First-principles data

Within r²SCAN on r²SCAN+rVV10 geometries, the adsorbed product of the step N-SiH(NMe2)2* + H → N-SiH(NMe2)* + HNMe2 (earlier: SiH(NMe2)3 binds at N-H and loses NMe2 as HNMe2) on β-Si3N4(0001) with 6.0 NH2 and 6.0 NH per nm² (coverage 0.67 per nm²) (remark: the product may have lower forms) is found to have an adsorption-induced vacuum level shift ΔE_vac (relative to the surface without adsorbate) of 0.16 eV. Within r²SCAN+rVV10, antipolar orthorhombic (Pbca) HfO2 with Y on 6.25% of the cation sites and Nb on 6.25% of the cation sites (clamped to the polar phase's (001) plane at -2% biaxial strain, in its own lowest orientation, one quasi-random Hf28Y2Nb2O64 cell) is found to have an average Bader charge per Y atom of 2.25 e, an average Bader charge per Hf atom of 2.73 e, an average Bader charge per Nb atom of 2.88 e and an average Bader charge per O atom of -1.35 e. lutetium-doped HfO2, monoclinic P21/c polymorph, 6.25% cation-site substitution, 1.56% of O sites vacant as compensation (lattice-matched to the polar phase's (111) plane under +2% biaxial strain, own minimum-energy orientation, cation disorder from a single Hf30Lu2O63 SQS) was studied in r²SCAN+rVV10 (remark: not checked against measurements), where its εr^S (static, mean) equals 18.0, its clamped static out-of-plane κ for a long axis about 55° and a 2-fold axis about 55° to the film normal, the normal lying in the obtuse angle equals 18.6, its average high-frequency dielectric constant ε∞ equals 4.66, its smallest principal component of the clamped static dielectric tensor equals 15.4, its second-largest principal static permittivity at constant strain equals 18.8 and its highest principal component of the static clamped-strain permittivity equals 19.9. an excess Pd atom in non-crystalline TaB2 (initial guess: largest voids, structure relaxed, mean across sites) was studied in r²SCAN (remark: this method missed its lab check; a learned potential made the glass; other atoms move most in some hops; the glass settled further at some sites; single hops understate the barrier to diffusion), where its Em of the easiest single hop equals 2.03 eV and its insertion energy at the transition state of the easiest hop, with respect to bulk Pd equals 2.82 eV. Within r²SCAN, the recoil ejection of In from the surface of pristine InP(110) (In atom 0.64 Å below the topmost atom, with 3 In-P bonds to the surface, recoil along the outward surface normal, 1.47 nm² cell, 0 K) is found to have a mean length of its In–P bonds with the surface prior to the kick of 2.51 angstrom, an atoms-in-molecules (AIM) charge on the kicked In before the impulse of 0.84 e and an average net atomic charge (Bader) per P atom bonded to it before the recoil is applied of -0.84 e. Within r²SCAN+rVV10, the reaction Si-O + NH3 → Si-NH2 + H-O of one molecule with one Si-O bond in amorphous ZrSiO4 network (TS, representative 1.68 Å bond, attacked Si with 4 O neighbours, leaving O with 2 Si + 1 Zr neighbours at 87° and 123° to the bond) (remark: a learned potential made the glass; other bonds change too; the highest of 3 saddles; a higher saddle may lie on the way) is found to have a Bader charge on the attacked Si atom of 3.21 e, a Bader effective charge of the departing O atom of -1.57 e, a Bader effective charge of the N atom originating from the molecule of -1.42 e and a net Bader charge on the transferring H of 0.42 e. Within optB88-vdW//rev-vdW-DF2, HCOOH/Ir(111) (methylcyclopentadienyl precoverage 1.9 nm⁻²) (cell cross-section 1.61 nm^2) (remark: the same calculation in rev-vdW-DF2 missed its lab check on clean surfaces) is found to have an adsorbate binding energy (negative = attractive) of -0.68 eV. Within PW6B95-D3(BJ)//ωB97X-D3(BJ), the protolytic elimination of HCl from WO(CH3O)Cl3 + CH3OH to form WO(CH3O)2Cl2 in the gas phase (remark: the same calculation in ωB97M-V missed its lab check on transition metals' reaction enthalpies) is found to have a H(products) − H(reactants) at 298 K of -25.2 kJ/mol. the elementary step SiCl2N(CH3)2* → SiClN(CH3)2* + Cl* on the Si-terminated (210) surface of HfSi (cell with b < c < a) was studied in rev-vdW-DF2, where its Si-Cl bond length in the transition state (breaking bond) equals 2.55 angstrom, its abs(ν_imag) at the TS, rigid slab equals 63 cm⁻¹, its Bader charge on the adsorbate in the transition state (net) equals -0.82 e and its ZPE difference between transition state and initial state equals -0.01 eV. the reaction Si2H6* → SiH3SiH2* + H* on Co/Si-terminated CoSi(100) precovered with 0.6 iPr-dad per nm² (1.56 nm² cell, iPr-dad: 1,4-diisopropyl-1,4-diazabutadiene) was studied in rev-vdW-DF2 (remark: this method missed its lab check on clean surfaces' barriers), where its reverse activation energy relative to the separately adsorbed products equals 0.97 eV and its transition-state energy referenced to the vapour-phase reactant equals -2.14 eV. Within r²SCAN+rVV10, the etch step *Al + *OH + HCl(g) + H2O(g) → *Al-Cl + H2O(g) + H2O(g) (HCl turning OH into H2O, with H2O as the proton's relay) on AlN(10-10) surface with one OH on every surface Al atom and one H on every surface N atom (supercell cross-section 0.93 nm²) (remark: the saddle covers only a later part of the step; the surface is metastable, as it has a lower form) is found to have a zero-point correction to the activation barrier (from an intermediate) of 0.03 eV and a zero-point vibrational energy (ZPVE) contribution to the transition state energy relative to isolated reactants of 0.23 eV. Within harmonic transition-state theory on RPBE//rev-vdW-DF2, the reaction Ru(CH3)(Cp)* → Ru(Cp)* + CH3* on Ru(0001) (remark: the barrier may be far too high, as the top wasn't joined to the reactant; no saddle, as the path falls straight to the products) is found to have a common logarithm of the rate constant of the back reaction in s⁻¹ per site, at 300 °C and unit coverages of 4.2. the reaction CH3CH2OH* → CH3CHOH* + H* on Rh(111) precovered with 9.9 F per nm² (1.01 nm² cell) was studied in RPBE//rev-vdW-DF2 (remark: it binds differently on the clean surface), where its transition-state destabilization relative to the clean surface, both energies referenced to the gas (positive = less stable) equals -0.17 eV. A Ga atom (bonded to 4 O at 1.82 to 1.86 Å) (the highest in coupling of 3 such) in amorphous In-Ga-Zn oxide (In:Ga:Zn = 1:4:1) (defect-free, quenched sample 3) was studied in LAK on r²SCAN geometries (remark: such values missed their lab check; a learned potential made the glass), where its quadrupole interaction constant C_Q of the ⁷¹Ga nucleus equals 21.1 MHz. the F-43m GaP host with tin incorporated at 1.56% of the gallium lattice positions (3.9×10²⁰ cm⁻³) (periodically repeated neutral dopants, lattice constants fixed at the undoped r2SCAN values, no SOC) was studied in r²SCAN (remark: not checked against measurements), where its Fermi level relative to the conduction band minimum in the rigid-band model of the undoped host with the same number of electrons equals 0.141 eV and its DOS at the Fermi level in the rigid-band approximation (undoped host, same electron density) equals 4.3e+21 per eV per cm³. the aqueous cleavage of the Si-O bond of Si(CH2CH2CF3)(CH3)2-OSiH3 (a cluster model of a silylated oxide or low-k film) by F⁻ (3 extra explicit H2O, [etchant] = 1 M, associative pathway) was studied in B3LYP-D4/C-PCM (remark: this method missed its lab check), where its free-energy increase ΔG at 25 °C between the two states identified by ωB97M-V as setting the barrier equals 98.4 kJ/mol.